The reaction [C2H3O2]* + Mo(PhEt)2 → [C2H3O2]Mo(PhEt)* + PhEt (Mo(PhEt)2 = bis(ethylbenzene)molybdenum) at a full inhibitor layer of acetic acid (bound by AcOH + OH* → C2H3O2* + H2O; 3.4 per nm²), less one molecule per cell, on amorphous SiO2 with 4.1 OH per nm² (1.45 nm² cell, gas at 10 Pa) was studied in transition-state theory on rev-vdW-DF2//r²SCAN+rVV10 (remark: not checked against measurements; from a constrained structure, not a true saddle; one patch of a glass that a learned potential made; the constraint may raise the top; the products lie above the transition state; the slab has a lower form; with estimated vibrations), where its log10 of the reaction probability at 250 °C equals -16.9.
An inhibitor layer of aniline (bound by aniline → C6H6N* + ½ H2) on clean (10-10) surface of ruthenium (surface cell area 0.92 nm², 1.1 molecules nm⁻²) was studied in r²SCAN+rVV10 (remark: this form may be reached only by further steps), where its fractional surface coverage by the molecules' van der Waals spheres equals 0.41, its maximum opening diameter equals 4.5 Å and its average adsorbate height above the surface (to the top atom of each molecule) equals 2.7 Å.
Within r²SCAN+rVV10, H2O adsorbed on a full inhibitor layer of butanoic acid (bound by nPrCOOH → C4H7O2* + ½ H2; 6.1 per nm²) on clean (111) surface of copper (simulation cell cross-section 1.48 nm²) (remark: includes a rearrangement of the surface) is found to have a closest O···Cu contact, O of the molecule to Cu of the surface of 2.05 Å, a closest H···O contact, H of the molecule to O of the surface of 1.72 Å and a sum of the Bader net atomic charges over the adsorbed molecule of 0.05 e.
Within r²SCAN+rVV10, MoCl5 adsorbed on a full inhibitor layer of aniline (bound by aniline → C6H6N* + ½ H2; 2.7 per nm²), less one molecule per cell, on clean (110) surface of tungsten (simulation cell cross-section 1.48 nm²) (remark: not checked against measurements) is found to have an E_ads of the molecule (negative = bound) of -5.21 eV.
Bis(cyclopentadienyl)ruthenium adsorbed on W-terminated WC(0001), bare (simulation cell cross-section 0.88 nm²) was studied in transition-state theory on r²SCAN+rVV10 (remark: not checked against measurements; a lower, reacted state exists; the adsorbed molecule has a nearly broken bond), where its Arrhenius parameter Ea of molecular desorption at 250 °C equals 2.46 eV, its log10 of the frequency factor for molecular desorption in s⁻¹ at 250 °C equals 18.6, its log10[k_des,mol (s⁻¹)] at 150 °C equals -10.7, its log10[k_des,mol (s⁻¹)] at 250 °C equals -5.1, its log10[k_des,mol (s⁻¹)] at 350 °C equals -1.3 and its log10[k_des,mol (s⁻¹)] at 450 °C equals 1.4.
Within r²SCAN+rVV10, the reaction Mo(CO)6 → Mo(CO)5* + CO* at a full inhibitor layer of pyridine (bound by pyridine → C5H4N* + ½ H2; 4.5 per nm²), less one molecule per cell, on clean (100)-oriented TiN surface (simulation cell cross-section 1.78 nm²) is found to have a reacting Mo···C separation at the transition state of 3.02 Å and a reacting C···Ti separation at the transition state of 4.02 Å.
The reaction O-H* + Hf(NEtMe)4 → O-Hf(NEtMe)3* + HNEtMe (Hf(NEtMe)4 = tetrakis(ethylmethylamido)hafnium) on SiC (4H polytype, (0001) surface, one OH bound to each top Si) (simulation cell cross-section 1.80 nm²) was studied in optB88-vdW//r²SCAN+rVV10 (remark: not checked against measurements; on the hexagonally stacked one of this polytype's two terraces), where its reaction energy including product desorption, relative to the separated reactants equals -1.53 eV and its E(separated products) − E(separated reactants), with the surface annealed equals -1.94 eV.
The reaction [C4H9S]* + MoO2Cl2 → Cl* + [C4H9S]MoO2Cl* at a full inhibitor layer of butanethiol (bound by BuSH → C4H9S* + ½ H2; 5.9 per nm²), less one molecule per cell, on clean (110) surface of molybdenum (simulation cell cross-section 1.54 nm²) was studied in optB88-vdW//r²SCAN+rVV10 (remark: not checked against measurements), where its adsorbed-product state energy with respect to the isolated reactants equals -3.00 eV and its reaction energy including product desorption, relative to the separated reactants equals 1.16 eV.
Within transition-state theory on r²SCAN+rVV10, the reaction MoO2Br* + H2 → (MoO2Br·H2)* (with its H-H bond parted) on model native oxide of W (amorphous WO3, 4.1 OH per nm²) bearing O-MoO2Br* from O-H* + MoO2Br2 → O-MoO2Br* + HBr (supercell area 1.46 nm², p_gas = 10 Pa) (remark: not checked against measurements; a spin crossing wasn't calculated; one patch of a glass that a learned potential made; the path was followed in a higher electronic state; with estimated vibrations) is found to have a log10 of the forward prefactor in s⁻¹ at 250 °C, with the adsorbed state as the initial state of 10.1 and a decadic logarithm of the rate coefficient in s⁻¹ for reaction out of the adsorbed state at 250 °C of -6.7.
Within transition-state theory on rev-vdW-DF2//r²SCAN+rVV10, the reaction C4H11O3Si* + H2 → Si(nBu)(OH)3 + H* at a full inhibitor layer of butyltrihydroxysilane (bound by Si(nBu)(OH)3 + NH2* → SiC4H11O3* + NH3; 3.4 per nm²) on amorphous Si3N4 with surface densities of 4.3 NH2 and 4.3 NH per nm² (supercell area 1.16 nm², p_gas = 10 Pa) (remark: r2SCAN+rVV10 missed its lab check on layers' densities and losses; its edge-sharing tetrahedra may be unusually reactive; one patch of a glass that a learned potential made; the slab has a lower form) is found to have a log10 of the site-normalized net reaction rate in s⁻¹ at 150 °C, with competing channels neglected of -31.2, a log10 of the site-normalized net reaction rate in s⁻¹ at 250 °C, with competing channels neglected of -24.7, a log10 of the site-normalized net reaction rate in s⁻¹ at 350 °C, with competing channels neglected of -20.4 and a log10 of the site-normalized net reaction rate in s⁻¹ at 450 °C, with competing channels neglected of -17.3.
HfCl4 adsorbed on a full inhibitor layer of bis(dimethylamino)dimethylsilane (bound by SiMe2(NMe2)2 + H* → SiC4H12N* + C2H7N; 1.8 per nm²) on a-Al2O3 slab with 7.2 surface OH per nm² (simulation cell cross-section 1.11 nm²) was studied in transition-state theory on ωB97M-V//r²SCAN+rVV10 (remark: not checked against measurements; one patch of a glass that a learned potential made; the slab has a lower form; with estimated vibrations), where its log10[k_des,mol (s⁻¹)] at 150 °C equals -2.9, its log10[k_des,mol (s⁻¹)] at 250 °C equals 0.9 and its log10[k_des,mol (s⁻¹)] at 350 °C equals 3.5.
The reaction Mo(CO)6 → Mo(CO)5* + CO on a-HfO2 surface covered with fluorine at 6.7 atoms/nm² (supercell area 1.19 nm², p_gas = 10 Pa) was studied in transition-state theory on ωB97M-V//r²SCAN+rVV10 (remark: r2SCAN+rVV10 missed its lab check on sticking probabilities; includes a rearrangement of the surface; one patch of a glass that a learned potential made; the slab has a lower form), where its log10 of the site-normalized net reaction rate in s⁻¹ at 150 °C, with competing channels neglected equals -7.9, its log10 of the site-normalized net reaction rate in s⁻¹ at 250 °C, with competing channels neglected equals -6.6, its log10 of the site-normalized net reaction rate in s⁻¹ at 350 °C, with competing channels neglected equals -5.6 and its log10 of the site-normalized net reaction rate in s⁻¹ at 450 °C, with competing channels neglected equals -4.9.
MoF6 adsorbed on θ-TaN(0001) with a complete NH layer occupying the sites of the next N layer (simulation cell cross-section 0.89 nm²) was studied in r²SCAN+rVV10 (remark: includes a rearrangement of the surface), where its closest F···Ta contact, F of the molecule to Ta of the surface equals 2.14 Å, its closest F···H contact, F of the molecule to H of the surface equals 2.02 Å, its largest relative Mo–F bond length change (elongation) in the adsorbed molecule equals 16 % and its sum of the Bader net atomic charges over the adsorbed molecule equals -1.66 e.
Within transition-state theory on optB88-vdW//r²SCAN+rVV10, the reaction [C4H9O3P]H* + Hf(NMe2)4 → [C4H9O3P]Hf(NMe2)3* + HNMe2 (Hf(NMe2)4 = tetrakis(dimethylamido)hafnium) at a full inhibitor layer of butylphosphonic acid (bound by BuPO3H2 → PC4H10O3* + H*; 2.8 per nm²) on OH-covered wurtzite CoO(0001) (5.7 bridging OH/nm²) as a model for the native oxide on Co (supercell area 1.40 nm², p_gas = 10 Pa) (remark: not checked against measurements; a chelated product may be lower; a surface atom is drawn up, over an unknown barrier; an upper limit; this method nearly closes the oxide's gap; with estimated vibrations) is found to have an Ea,des of the gaseous product at 250 °C (Arrhenius) of 0.73 eV and a log10[k_des(product) (s⁻¹)] at 250 °C of 9.8.
The reaction [C2H3O2]* + Ru(tmm)(CO)3 → [C2H3O2]Ru(tmm)(CO)2* + CO (Ru(tmm)(CO)3 = tricarbonyl(trimethylenemethane)ruthenium) at a full inhibitor layer of acetic acid (bound by AcOH + OH* → C2H3O2* + H2O; 3.8 per nm²) on Ru(0001) surface covered by disordered RuO2 with 3.8 OH/nm² (Ru native-oxide model) (supercell area 1.57 nm², p_gas = 10 Pa) was studied in transition-state theory on r²SCAN+rVV10 (remark: not checked against measurements; an unconfirmed saddle; one patch of a glass that a learned potential made; with estimated vibrations), where its log10 of the forward prefactor in s⁻¹ at 250 °C, with the adsorbed state as the initial state equals 12.8.
Within transition-state theory on rev-vdW-DF2//r²SCAN+rVV10, tetrakis(dimethylamido)hafnium adsorbed on a full inhibitor layer of aniline (bound by aniline + OH* → C6H6N* + H2O; 4.9 per nm²), less one molecule per cell, on hydroxylated wurtzite ZnO(0001), with 5.6 bridging OH per nm² (1.44 nm² cell, gas at 10 Pa) (remark: not checked against measurements; the polar slab has an unscreened field; with estimated vibrations) is found to have a log10 θeq of the intact molecule at 250 °C, neglecting reactions of -10.2.
Within transition-state theory on optB88-vdW//r²SCAN+rVV10, the reaction O-H* + MoO2Cl2 → O-MoO2Cl* + HCl at a full inhibitor layer of butanethiol (bound by BuSH + OH* → C4H9S* + H2O; 3.0 per nm²) on hydroxylated monoclinic ZrO2 (-111) surface with a bridging OH density of 4.5 nm⁻² (supercell area 1.33 nm², p_gas = 10 Pa) (remark: not checked against measurements; from a constrained structure, not a true saddle; the products lie above the transition state; with estimated vibrations) is found to have an Arrhenius parameter Ea for the rate constant from the adsorbed state at 400 °C of 1.19 eV, a decadic logarithm of the rate coefficient in s⁻¹ for reaction out of the adsorbed state at 400 °C of 4.3 and a log10 of the reaction probability at 400 °C of -0.2.
The reaction O-H* + HfCp(NMe2)3 → O-Hf(NMe2)3* + CpH (HfCp(NMe2)3 = (cyclopentadienyl)tris(dimethylamido)hafnium) on Si(100)-(2×1):OH,H (one pair per dimer, OH confined to one side of the dimer row) (supercell area 1.18 nm², p_gas = 10 Pa) was studied in transition-state theory on HSE06-D3(BJ)//r²SCAN+rVV10 (remark: r2SCAN+rVV10 missed its lab check on sticking probabilities; a higher saddle may lie on the way; a lower path may exist; with estimated vibrations), where its log10 of the site-normalized net reaction rate in s⁻¹ at 150 °C, with competing channels neglected equals -4.1, its log10 of the site-normalized net reaction rate in s⁻¹ at 250 °C, with competing channels neglected equals -3.9, its log10 of the site-normalized net reaction rate in s⁻¹ at 350 °C, with competing channels neglected equals -3.8 and its log10 of the site-normalized net reaction rate in s⁻¹ at 450 °C, with competing channels neglected equals -3.6.
Within transition-state theory on optB88-vdW//r²SCAN+rVV10, the reaction MoO2Cl2 → MoOCl2* + O* at a full inhibitor layer of aniline (bound by aniline → C6H6N* + ½ H2; 3.0 per nm²) on clean (111) surface of rhodium (supercell area 0.99 nm², p_gas = 10 Pa) (remark: not checked against measurements; an unconfirmed saddle; its electronic state is in doubt; r2SCAN+rVV10's magnetism here may be an artefact; the product can fall back, so it assumes a further step that takes 1 s; with estimated vibrations) is found to have a log10 of the site-normalized net reaction rate in s⁻¹ at 250 °C, with competing channels neglected of -12.0, a log10 of the site-normalized net reaction rate in s⁻¹ at 400 °C, with competing channels neglected of -12.3 and a log10 of the site-normalized net reaction rate in s⁻¹ at 550 °C, with competing channels neglected of -12.4.
The reaction O-H* + MoF6 → O-MoF5* + HF on OH/H2O-terminated GaN(0001), with OH on 3/4 and H2O on 1/4 of the topmost Ga atoms (simulation cell cross-section 1.05 nm²) was studied in r²SCAN+rVV10 (remark: the polar slab has an unscreened field; the slab has a lower form), where its dTS(H–F) of the bond formed in the reaction equals 1.05 Å, its dTS(Mo–O) of the bond formed in the reaction equals 1.79 Å, its O–H separation at the saddle point for the bond that breaks equals 1.30 Å, its Mo–F separation at the saddle point for the bond that breaks equals 2.92 Å, its lower limit on the imaginary-mode wavenumber at the TS equals 95 cm^-1 and its ZPE correction to ETS (reference: separated reactants) equals 0.01 eV.
The reaction MoO2Cl2 → MoOCl2(H)* + O* (in which the surface's Si-Ge bond parts, with what it took from the surface in brackets, with further changes of bonds) on Si0.5Ge0.5(100) whose mixed Si-Ge dimers bear OH on Si and H on Ge, on alternating sides of the row (supercell area 1.22 nm², p_gas = 10 Pa) was studied in transition-state theory on optB88-vdW//r²SCAN+rVV10 (remark: r2SCAN+rVV10 missed its lab check on sticking probabilities; a lower, reacted state exists; one random arrangement of the alloy; other bonds change too; the product can fall back, so it assumes a further step that takes 1 s; with estimated vibrations), where its log10 of the site-normalized net reaction rate in s⁻¹ at 150 °C, with competing channels neglected equals -1.0, its log10 of the site-normalized net reaction rate in s⁻¹ at 250 °C, with competing channels neglected equals -1.1, its log10 of the site-normalized net reaction rate in s⁻¹ at 350 °C, with competing channels neglected equals -2.0 and its log10 of the site-normalized net reaction rate in s⁻¹ at 450 °C, with competing channels neglected equals -3.7.
Within transition-state theory on optB88-vdW//r²SCAN+rVV10, the reaction Ru(PhEt)* + H2 → Ru(H2)* + PhEt on amorphous MoO3 with 4.1 OH per nm² (a model of molybdenum's native oxide), carrying the product of Ru(PhEt)(Et-chd) → Ru(PhEt)* + Et-chd (supercell area 1.46 nm², p_gas = 10 Pa) (remark: not checked against measurements; a lower path may exist; a structure isn't fully relaxed; from a constrained structure, not a true saddle; includes a rearrangement of the surface; its electronic state is in doubt; one patch of a glass that a learned potential made; the precursor's own reaction is doubtful; with estimated vibrations) is found to have a log10 of the site-normalized net reaction rate in s⁻¹ at 150 °C, with competing channels neglected of -7.2, a log10 of the site-normalized net reaction rate in s⁻¹ at 250 °C, with competing channels neglected of -4.1, a log10 of the site-normalized net reaction rate in s⁻¹ at 350 °C, with competing channels neglected of -2.2 and a log10 of the site-normalized net reaction rate in s⁻¹ at 450 °C, with competing channels neglected of -1.0.
The reaction SiMe3(NMe2) → SiMe3* + NMe2* (SiMe3(NMe2) = (dimethylamino)trimethylsilane) on bare β-Mo2N(001) (simulation cell cross-section 1.44 nm²) was studied in rev-vdW-DF2//r²SCAN+rVV10 (remark: r2SCAN+rVV10 missed its lab check on barriers; its electronic state is in doubt; r2SCAN+rVV10's magnetism here may be an artefact; the path was followed in a higher electronic state; the slab has a lower form), where its activation energy from the adsorbed state equals 0.97 eV and its apparent activation energy relative to the separated reactants equals -0.38 eV.
The reaction Ru(EtCp)2 → Ru(EtCp)* + EtCp* (Ru(EtCp)2 = bis(ethylcyclopentadienyl)ruthenium) at a full inhibitor layer of aniline (bound by aniline → aniline*; 1.3 per nm²) on bare Ir(111) (1.59 nm² cell) was studied in rev-vdW-DF2//r²SCAN+rVV10 (remark: not checked against measurements), where its adsorbed-product state energy with respect to the isolated reactants equals -1.68 eV.
Within transition-state theory on rev-vdW-DF2//r²SCAN+rVV10 (no better than guessing on published processes), the initial uptake of tetrakis(tert-butoxo)hafnium with no inhibitor on bare Cu(111) versus 4H-SiC(0001), with one H on each top Si atom (P_prec = 10 Pa) (remark: this method missed its lab check on sticking probabilities; first steps on ideal surfaces, not a film's selectivity; the limits are for a further step that takes 1 s or no time; this approach missed its lab check on selectivity; uptake on H-terminated SiC is rough) is found to have a lower limit of log10 of the uptake rate on Cu(111) divided by that on SiC terminated with H at 250 °C of 18.5, a lower limit of log10 of the uptake rate on Cu(111) divided by that on SiC terminated with H at 350 °C of 14.0, an upper limit of log10 of the precursor uptake rate on Cu(111) divided by that on the H-terminated SiC surface at 250 °C of 21.4 and an upper limit of log10 of the precursor uptake rate on Cu(111) divided by that on the H-terminated SiC surface at 350 °C of 18.3.
Within optB88-vdW//r²SCAN+rVV10, the reaction Ru(chd)(CO)3 → Ru(chd)(CO)2* + CO* (Ru(chd)(CO)3 = tricarbonyl(1,3-cyclohexadiene)ruthenium) on bare Co(0001) (0.84 nm² cell) (remark: r2SCAN+rVV10 missed its lab check on barriers; a lower path may exist; a structure isn't fully relaxed) is found to have an activation energy from the adsorbed state of 0.08 eV and an apparent activation energy relative to the separated reactants of -2.34 eV.